Calculated properties

Q: What does r2SCAN+rVV10//rev-vdW-DF2 give for CH3C(C)CCCH3* → 2 CH3CC* on Ru(10-11) (remark: not checked against measurements)?
A: The ΔE of reaction with adsorbates at infinite separation is -0.48 eV.